r2SCAN+rVV10 run on fcc Pt(100)/SnSe(010) [Cmcm] (remark: this method failed a lab check: work of separation) finished: interface separation energy = 2.03 J/m^2
r2SCAN+rVV10 run on cubic Ir(111)/cubic Rb2PtCl6(111) (remark: this method failed a lab check: work of separation) finished: interface separation energy = 0.622 J/m^2